## AgBiS2 (R-3m), (11-20) surface, 8.0 Å film
DFT-PBEsol results
surface energy: 0.5 J/m2